DFT results

Ga2PAs in Pmc21, neutral As vacancy (site 1 of 2), 32-atom cell, from the pure elements / PBEsol / formation energy 3.00 eV
Mo2Se3Te in C2/m, sheet, 2 layers / vdW-DF-cx / ionization potential 4.78 eV